V₃NbN₄ (Pmm2) was studied in SevenNet-0 (machine-learned potential), where its energy of formation equals -0.95 eV/atom.
RbCs₄AuP₂ (R3̄m) was studied in MS2 (remark: doubtful: it includes the strain energy of another functional's geometry), where its energy of formation equals -0.32 eV/atom.